First-principles data

compound; symmetry; case; method; remark; vacancy trapping energy of interstitial sulfur neglecting zero-point energy (positive when trapping is favorable) [eV]; S–vacancy binding energy (relative to interstitial S, positive for attraction, with r2SCAN ZPE correction) [eV]
CoSi; P213; S trapped at a vacancy of Co, S next to 3 Co and 5 Si; r²SCAN+rVV10 on rescaled r²SCAN geometries; "not checked against measurements; the small cell strains the interstitial, raising its energy"; 3.29; 3.32